{"compound": "β-Si3N4(0001) with 6.0 NH2 and 6.0 NH per nm²", "system": "band of the scissor of NH2 bonded to Si (6 modes per cell) at the reacting site before the step N-H* + HfBr4 → N-HfBr3* + HBr, 1.5 nm² cell", "method": "rev-vdW-DF2", "remark": "such values missed their lab check in r2SCAN+rVV10", "harmonic vibrational frequency (intensity-weighted average) [1/cm]": 1484}
{"compound": "pristine (0001) facet of alpha-Al2O3", "system": "gain peak (mostly the antisymmetric C-H stretch of CH3 bonded to N) in the infrared difference spectrum (after less before, reacting groups only, field normal to the surface, 20 cm-1 line width) of the step SiMe2(NMe2)2 → SiMe2(NMe2)* + NMe2*, 1.4 nm² cell", "method": "r2SCAN+rVV10", "remark": "such values missed their lab check in r2SCAN+rVV10; other bonds also changed, which the equation doesn't show; the product may have lower forms", "harmonic vibrational frequency [1/cm]": 3075}
{"compound": "α-cristobalite SiO2(101) with a single-silanol density of 4.9 nm⁻²", "system": "band of the antisymmetric Si-O stretch of O bonded to two Si (one mode per cell) at the reacting site before the step O-SiMe3* + ZrCl4 → O-ZrCl3* + SiMe3Cl (earlier: SiMe3(NMe2) binds at O-H and loses NMe2 as HNMe2), 1.6 nm² cell", "method": "r2SCAN+rVV10", "remark": "such values missed their lab check in r2SCAN+rVV10", "harmonic vibrational frequency [1/cm]": 1085, "harmonic band position after H → D exchange [1/cm]": 1085}
{"compound": "hydroxylated MgO(111) surface (13.1 bridging OH/nm²)", "system": "band of the rock of CH3 bonded to N (mixed with the antisymmetric N-C stretch of CH3 bonded to N; the 3rd highest in wavenumber of 3 such; 6 modes per cell) at the reacting site after the step O-H* + Hf(NMe2)4 → O-Hf(NMe2)3* + HNMe2, 0.9 nm² cell", "method": "rev-vdW-DF2", "remark": "such values missed their lab check in r2SCAN+rVV10; the product may have lower forms", "harmonic vibrational frequency (intensity-weighted average) [1/cm]": 1046}